DFT results

Compound & System & Method & Remark & Average Z*$_{Born}$(Al) [e] & Average Z*$_{Born}$(Zr) [e] & Average Z*$_{Born}$(O) [e] \\
\hline
Al-doped tetragonal (P42/nmc) ZrO$_{2}$ with Al on 12.5% of cation sites and compensating vacancies on 3.12% of O sites & clamped to the polar phase's (111) plane at -2% biaxial strain, in its own lowest orientation, one quasi-random Zr28Al4O62 cell & r2SCAN+rVV10 & the tetragonal cell is distorted, and is tetragonal only on average & 3.17 & 5.28 & -2.59 \\